Simulation summary

Q: What does DFT (r2SCAN) give for the complex formed by a substitutional tantalum impurity at the hafnium site and a hydrogen interstitial defect in ordered Hf₀.₅Zr₀.₅O₂ in Pc (spin magnetic moments of 0 and 1 μB in charge states 0 and -1, respectively, metastable in charge state -1) (remark: the host also self-traps holes; such energies were too low in their lab check)?
A: The classical (Franck-Condon) emission energy for radiative hole capture at charge -1 is 3.29 eV.

Task: estimate the DFT (r2SCAN) result for WC (tungsten carbide) in P-6m2 (structure type WC, equal biaxial tensile strain parallel to (10-10), stress-free along the normal).
Answer: volumetric strain under a biaxial strain of 0.8% 1.2 %, volumetric strain under a biaxial strain of 2% 2.9 %, volumetric strain under a biaxial strain of 4% 6.0 %, volumetric strain under a biaxial strain of 6% 9.1 %, volumetric strain under a biaxial strain of 8% 12.3 % and volumetric strain under a biaxial strain of 10% 15.6 %

Task: estimate the harmonic transition-state theory on r²SCAN+rVV10//rev-vdW-DF2 result for H loss from adsorbed CCHCHCHC to give CCHCHCC* and H* on Al/Ir-terminated IrAl(110) with 15.6 atoms/nm² of predeposited Al (supercell area of 1.02 nm²) (remark: the same calculation in rev-vdW-DF2 missed its lab check on clean surfaces' barriers; the surface itself rearranges).
Answer: log10 of the forward rate coefficient in s⁻¹ at 200 °C -7.4, log10 of the forward rate coefficient in s⁻¹ at 300 °C -3.8, log10 of the forward rate coefficient in s⁻¹ at 400 °C -1.3 and log10 of the backward rate constant in site⁻¹ s⁻¹ at 300 °C and unit coverages 1.4

Q: What does r²SCAN+rVV10 give for a C atom (in C12H21O5Ti; bonded to O and 3 C; one of 2 alike) of the adsorbed product of the step O-Ti(C5Me5)(OMe)2* + O3 → O-Ti(OMe)2(C5Me5O3)* (earlier: Ti(C5Me5)(OMe)3 binds at O-H and loses OMe as MeOH) on SiO₂(101) (α-cristobalite, single SiOH: 4.9 nm⁻²) (surface concentration Γ = 0.61 nm⁻²) (remark: the product may have lower forms)?
A: The d_C-O is 1.46 Å, the shortest C-C bond distance is 1.51 Å, the d_max(C–C) is 1.58 Å and the vertical offset Δz from the highest non-H atom of the pre-adsorption surface is 2.6 Å.